Q: What does rev-vdW-DF2//r2SCAN+rVV10 give for the etch step (*Si)2(*SiCl)SiCl + Br(g) → Si-Br-Si, with the radical bridging the two atoms whose bond has parted (Br• breaking the Si-Si dimer bond) on mono-Cl-terminated Si(100)-(2×1) (one Cl bonded to each dimer atom) (cell area 1.18 nm²) (remark: r2SCAN+rVV10 missed its lab check on barriers; a barrierless path may exist; its electronic state is in doubt; other bonds change too; semilocal DFT tends to lower or remove radicals' barriers; the path was followed in a higher electronic state; the saddle covers only part of the step)?
A: The activation barrier in the reverse direction is 0.72 eV.